| crystal | symmetry | case | theory | result |
|---|---|---|---|---|
| hexagonal Ga2S3 | P61 | Sb on S's site | the study of a defect (r2SCAN, against HSE06's band edges) | ΔEf of the defect at midgap under optimal growth conditions for its formation 1.24 eV |
| Na3GaSe3 | P21/c | As on Se's site | the study of a defect (r2SCAN+rVV10, against HSE06's band edges) | ΔEf of the defect at midgap under optimal growth conditions for its formation 0.94 eV |
| Ba7Mo4N16Sr5 | #4 | Tc atom occupying a Mo lattice site (TcMo) | the study of a defect (r2SCAN, against HSE06's band edges, with one trapped carrier's self-interaction removed) | ΔEf of the defect at midgap under optimal growth conditions for its formation -1.11 eV |
| PdSi64 | P-43m | interstitial Mn | the study of a defect (r2SCAN, against HSE06's band edges) | ΔEf of the defect at midgap under optimal growth conditions for its formation 1.81 eV; interstitial E_f at EF = Eg/2 (elemental chemical potential) 1.10 eV |
| Al2CTe | #122 | Be interstitial defect (Be(i)) | the study of a defect (r2SCAN, against HSE06's band edges) | ΔEf of the defect at midgap under optimal growth conditions for its formation 0.77 eV; interstitial E_f at EF = Eg/2 (elemental chemical potential) 0.58 eV |
| Ba3Ga3NbSi2O14 | P321 | interstitial Cu | the study of a defect (r2SCAN, against HSE06's band edges) | ΔEf of the defect at midgap under optimal growth conditions for its formation 1.89 eV; E_f(Cu_i) at EF = E_VBM + Eg/2 with μ_Cu at its elemental value 1.89 eV |
| Bi14Mo5O36 | #5 | H interstitial defect (H(i)) | the study of a defect (r2SCAN, against HSE06's band edges) | ΔEf of the defect at midgap under optimal growth conditions for its formation 0.31 eV |
| AgCuHgSnTe4 | #82 | Li interstitial defect (Li(i)) | the study of a defect (r2SCAN, against HSE06's band edges) | ΔEf of the defect at midgap under optimal growth conditions for its formation 0.25 eV; interstitial E_f at EF = Eg/2 (elemental chemical potential) -1.43 eV |
| tetragonal S2Si | - | Mo atom occupying a Si lattice site (MoSi) | the study of a defect (r2SCAN, against HSE06's band edges) | ΔEf of the defect at midgap under optimal growth conditions for its formation 2.30 eV |
| N2SeS2O2 | C2/c | C on N's site | the study of a defect (r2SCAN+rVV10, against HSE06's band edges) | ΔEf of the defect at midgap under optimal growth conditions for its formation 3.17 eV |
| CN2Zn | #122 | F interstitial defect (F(i)) | the study of a defect (r2SCAN, against HSE06's band edges, with one trapped carrier's self-interaction removed) | ΔEf of the defect at midgap under optimal growth conditions for its formation 1.70 eV; interstitial E_f at EF = Eg/2 (elemental chemical potential) -2.19 eV |
| As3Ba3OTa | #62 | Si atom occupying an As lattice site (SiAs) | the study of a defect (r2SCAN+rVV10, against HSE06's band edges, with one trapped carrier's self-interaction removed) | ΔEf of the defect at midgap under optimal growth conditions for its formation 2.31 eV; defect formation energy E_f (most stable site, EF at mid-gap, growth conditions favoring the defect) 2.30 eV |
| Mg8N6Zn | #193 | Si atom occupying a N lattice site (SiN) | the study of a defect (r2SCAN, against HSE06's band edges) | ΔEf of the defect at midgap under optimal growth conditions for its formation 7.43 eV |
| orthorhombic GeS | Pnma | Cu on Ge's site | the study of a defect (r2SCAN+rVV10, against HSE06's band edges) | ΔEf of the defect at midgap under optimal growth conditions for its formation 0.37 eV |
| O4SnZr | #65 | Te atom occupying a Sn lattice site (TeSn) | the study of a defect (r2SCAN, against HSE06's band edges) | ΔEf of the defect at midgap under optimal growth conditions for its formation -0.38 eV |
| MgB7 | Imma | Ni on B's site | the study of a defect (r2SCAN, against HSE06's band edges) | ΔEf of the defect at midgap under optimal growth conditions for its formation 2.91 eV |
| As3Be2PSi2 | #5 | C atom occupying an As lattice site (CAs) | the study of a defect (r2SCAN, against HSE06's band edges) | ΔEf of the defect at midgap under optimal growth conditions for its formation 1.59 eV |
| AsNdO4 | #141 | C atom occupying an As lattice site (CAs) | the study of a defect (r2SCAN+rVV10, against HSE06's band edges, with one trapped carrier's self-interaction removed) | ΔEf of the defect at midgap under optimal growth conditions for its formation 2.41 eV |
| TeZn | #181 | Au atom occupying a Zn lattice site (AuZn) | the study of a defect (r2SCAN+rVV10, against HSE06's band edges) | ΔEf of the defect at midgap under optimal growth conditions for its formation 0.29 eV |
| Al14O33Sr12 | #82 | H interstitial defect (H(i)) | the study of a defect (r2SCAN, against HSE06's band edges) | ΔEf of the defect at midgap under optimal growth conditions for its formation -1.11 eV |
| Ba3Bi3Sc | #64 | Ca atom occupying a Sc lattice site (CaSc) | the study of a defect (r2SCAN+rVV10, against HSE06's band edges, with one trapped carrier's self-interaction removed) | ΔEf of the defect at midgap under optimal growth conditions for its formation 0.68 eV |
| orthorhombic AlLuO3 | - | S interstitial defect (S(i)) | the study of a defect (r2SCAN, against HSE06's band edges) | ΔEf of the defect at midgap under optimal growth conditions for its formation 7.81 eV; interstitial E_f at EF = Eg/2 (elemental chemical potential) 7.65 eV |
| Ba3ScSb3 | P21/c | interstitial H | the study of a defect (r2SCAN+rVV10, against HSE06's band edges) | ΔEf of the defect at midgap under optimal growth conditions for its formation 0.79 eV |
| rock salt MgS | - | K atom occupying a Mg lattice site (KMg) | the study of a defect (r2SCAN, against HSE06's band edges, with one trapped carrier's self-interaction removed) | ΔEf of the defect at midgap under optimal growth conditions for its formation 1.10 eV |
| MgSiAsP | I212121 | interstitial C | the study of a defect (r2SCAN, against HSE06's band edges) | ΔEf of the defect at midgap under optimal growth conditions for its formation 3.73 eV; interstitial E_f at EF = Eg/2 (elemental chemical potential) 3.41 eV |
| In4O9Sc2 | #165 | O self-interstitial (O(i)) | the study of a defect (r2SCAN, against HSE06's band edges) | ΔEf of the defect at midgap under optimal growth conditions for its formation 2.91 eV; interstitial E_f at EF = Eg/2 (elemental chemical potential) 1.81 eV |
| BiSeCl | Pnma | interstitial H | the study of a defect (r2SCAN+rVV10, against HSE06's band edges) | ΔEf of the defect at midgap under optimal growth conditions for its formation 0.97 eV |
| wurtzite-stannite Cu2CdGeS4 | Pmn21 | In on Cd's site | the study of a defect (r2SCAN, against HSE06's band edges) | ΔEf of the defect at midgap under optimal growth conditions for its formation 0.46 eV |
| ordered Sn0.75Ge0.25O2 | #71 | Cd interstitial defect (Cd(i)) | the study of a defect (r2SCAN, against HSE06's band edges) | ΔEf of the defect at midgap under optimal growth conditions for its formation 1.47 eV; interstitial E_f at EF = Eg/2 (elemental chemical potential) 1.41 eV |
| CdGaSbTe | #160 | H interstitial defect (H(i)) | the study of a defect (r2SCAN+rVV10, against HSE06's band edges) | ΔEf of the defect at midgap under optimal growth conditions for its formation 1.60 eV |
| BiNa2Rb | #59 | Al interstitial defect (Al(i)) | the study of a defect (r2SCAN+rVV10, against HSE06's band edges) | ΔEf of the defect at midgap under optimal growth conditions for its formation 1.01 eV; interstitial E_f at EF = Eg/2 (elemental chemical potential) 1.01 eV |
| orthorhombic ZnSnN2 | Pna21 | C on N's site | the study of a defect (r2SCAN, against HSE06's band edges) | ΔEf of the defect at midgap under optimal growth conditions for its formation 3.15 eV; defect formation energy E_f (most stable site, EF at mid-gap, growth conditions favoring the defect) 2.96 eV |